Computed values

| Formula | Symmetry | Case | Method | Remark | Result |
|---|---|---|---|---|---|
| alpha-quartz germanium oxide | - | missing Ge atom paired with a H interstitial defect, q = 0, S = 1/2, approximately C1 symmetry | r2SCAN on HSE06 geometries | - | summed spin population Σρ(Ge) -0.01 electrons; summed spin population Σρ(H) 0.00 electrons; summed spin population Σρ(O) 1.01 electrons |
| MgO | Fm-3m | Zr on Mg's site, charge 0, spin 1, about D4h symmetry, nucleus: Zr with 6 O at 2.21 to 2.28 Å, part of the defect and with the most spin | HSE06 | hardly checked against measurements for such a metal; the orbital term is left out, and may be large; the isotropic part lacks core polarization | ⁹¹Zr dipolar hyperfine term T (A∥ = a_iso + 2T) -10.4 MHz |
| the reaction CH2CCH* → CH2CC* + H* on Al-terminated Ni2Al3(10-11) | - | - | harmonic transition-state theory on RPBE//rev-vdW-DF2 | - | base-10 logarithm of the forward reaction rate constant in s⁻¹ at 200 °C -2.3; base-10 logarithm of the forward reaction rate constant in s⁻¹ at 300 °C 0.5; base-10 logarithm of the forward reaction rate constant in s⁻¹ at 400 °C 2.4; common logarithm of the rate constant of the back reaction in s⁻¹ per site, at 300 °C and unit coverages 3.9 |
| hydrogen-terminated Si(111) surface | - | reaction SnH4(g) + H* → SnH3* + H2(g) (exchange with a surface group; the molecule's Sn atom gives one of its own H atoms to the leaving group, and takes the surface's) at a surface Si atom, calculated in a cell of 1.15 square nanometers | HSE06-D3(BJ)//r2SCAN+rVV10 with a ωB97M-V cluster correction | not checked against measurements | intrinsic activation energy (adsorbed state to transition state) 2.24 eV; saddle-point energy relative to the reactant asymptote 2.02 eV; E(TS) − E(adsorbed products) 2.54 eV; overall energy barrier including desorption (largest rise from any state to a subsequent one) 2.24 eV |
| InGaZnO4 | P2/m | Rh on Ga's site, Ga and Zn ordered in rows, charge -1, spin 1/2, about Cs symmetry, nucleus: Ga with 5 O at 1.92 to 1.98 Å, 3.1 Å from the atom with the most spin | r2SCAN on HSE06 geometries | - | C_Q(⁶⁹Ga) -12.7 MHz; site spin magnetisation (Voronoi-cell integration) 0.000 electrons |
| monoclinic HfO2 | P21/c | interstitial W, in its lowest form at each charge | r²SCAN | the supercell may bias an open shell's anisotropy; not checked against measurements | sensitivity of the defect formation energy to biaxial tensile strain in the (001) plane, charge state +1, electron chemical potential at the VBM -93 meV/%; slope of defect formation energy vs. tensile strain, uniaxial stress along [100], charge +1, Fermi level at the valence band edge -84 meV/% |
| gaseous GaHBr2 | - | name: dibromohydridogallium | binary-encounter-Bethe (BEB) theory on G0W0 levels//ωB97X-D3(BJ) | not checked against measurements | k_iz (Maxwellian, T_e = 2 eV) 3.4e-16 m³/s; k_iz (Maxwellian, T_e = 3 eV) 2.9e-15 m³/s; k_iz (Maxwellian, T_e = 5 eV) 1.9e-14 m³/s; k_iz (Maxwellian, T_e = 10 eV) 9.2e-14 m³/s |
| GaSb (F-43m) with C on 3.12% of the Sb sites (5.5×10²⁰ cm⁻³) | - | periodic array of neutral dopants, at the undoped r2SCAN+rVV10 lattice, no spin-orbit coupling | TASK on r2SCAN geometries | the same calculation in HSE06 missed its lab check | Burstein–Moss shift of the undoped host at the same hole concentration in the rigid-band approximation 0.504 eV; rigid-band optical mass of the undoped host at the same hole density 0.306 m_0; unscreened plasma energy E_p for an equal density of holes in the frozen band structure of the undoped crystal 1.57 eV |
| Mo(110) bearing 0.5 ML O at threefold hollow sites in a (2×1) arrangement | - | band of the rock of CH3 bonded to N (mixed with the antisymmetric N-C stretch of CH3 bonded to N; the 4th highest in wavenumber of 4 such; one mode per cell) at the reacting site after the step SiMe3(NMe2) → SiMe3* + NMe2*, cell covering 1.1 square nanometres | r2SCAN+rVV10 | such values missed their lab check in r2SCAN+rVV10; the product may have lower forms | harmonic vibrational wavenumber ν̃ 1030 cm^-1 |
| pristine Si0.5Ge0.5(100) with buckled dimers in a p(2×2) arrangement | - | Cl atom (in BCl2; bonded to B; one of 2 alike) of reacted BCl3 (split into BCl2 (on Ge) and Cl (on Si)), coverage 0.82 × 10¹⁴ cm⁻² | PBEsol ΔSCF on r2SCAN+rVV10 geometries | not checked against measurements; one random arrangement of the alloy; other products may be lower | ΔBE(Cl 2p3/2) vs. Cl bonded to B in BCl3(g) -1.95 eV |
| interfacial N dangling bond backed by three Ga, with Cl added, in Si3N4 on the polar faces of Al0.25Ga0.75N | - | 1.0 Å deep in Al0.25Ga0.75N, interface 2, N-face (000-1) Al0.25Ga0.75N/Si3N4 | HSE06 | one site in one model; a lower structure may be missing; the passivant also bonds to other atoms; the passivant doesn't stay bonded at the defect; the defect moves or rebonds away from this site; this method missed its lab check | (0/-2) charge transition level above the VBM of Al0.25Ga0.75N 2.02 eV |
| unsupported 6-cation-layer ZrO2 (101) slab cleaved from the tetragonal P42/nmc phase | - | Miller indices referred to the 3.6 × 3.6 × 5.2 Å cell, 2 H2O per face, 2 Al_Zr + 1 V_O per 45 Å² surface cell, dopants in the middle layers | r2SCAN+rVV10 | not checked against measurements; the doped film is only metastable | average effective coordination number (ECN) of aluminum atoms 4.75; average Al bond length 1.878 Å; average net Bader charge per Al atom 2.51 e; d_min(Al–Al) 3.25 Å; shortest Al–V_O distance 2.42 Å; average change in the vectors between bonded atoms far from any dopant 0.14 Å |
| Y-doped layered hexagonal AlN (33.3% of cation sites, layers held flat) | - | in-plane lattice fixed to that of wurtzite (0001) at -3% biaxial strain, one Al32Y16N48 special quasirandom structure | GGA-PBEsol | not checked against measurements | lattice constant a 3.250 Å; cell parameter c 5.606 Å |
| 4H-silicon carbide | P63mc | Sc at the Si position paired with a missing C atom, 4H polytype, charge -1, on the C site with 4 Si at 1.88 to 1.90 Å and the Si site with 4 C at 1.88 to 1.89 Å, atom: Sc with 4 C at 2.15 to 2.90 Å and 1 Si at 2.70 Å, part of the defect | HSE06 ΔSCF on r2SCAN geometries | such values missed their lab check, which had only other elements; the ground state's spin is unsure | Sc 2p core-level binding energy shift relative to substitutional Sc on the Si site in charge state -1 0.00 eV |
| a single Ta adatom at an A step (with a square microfacet) of Rh(111) | - | - | RPBE | the same calculation in r2SCAN+rVV10 missed its lab check on barriers; the adatom is metastable, as it's lower once it enters or rearranges the surface | E_a for hopping on the upper terrace 0.383 eV; activation energy for adatom hopping along the foot of the step 0.671 eV; activation energy for hopping down over the step edge, starting at the upper edge 1.209 eV; Ehrlich–Schwoebel barrier for hopping (step-descent saddle energy minus terrace saddle energy) 1.024 eV; step-edge exchange barrier for downward transport, referenced to the adatom at the upper edge 0.233 eV; saddle-point energy for step descent by exchange relative to the terrace-diffusion saddle point 0.048 eV |
| α-cristobalite SiO2(101) with 4.9 single silanols per nm² | - | C atom (in C5H12CuNO; bonded to 3 H and N; 2.8 Å above the adsorbate-free surface's top heavy atom) of the adsorbed product of the step O-H* + Cu(dmap)2 → O-Cu(dmap)* + Hdmap (dmap = 1-dimethylamino-2-propoxo), coverage 0.61 per nm² | HSE06 ΔSCF on r2SCAN+rVV10 geometries | its lab check passed, but had no case like this; the product may have lower forms | C 1s core ionization energy (relative to the vacuum level of the surface with no adsorbate, calibrated using one experimental peak) 292.29 eV |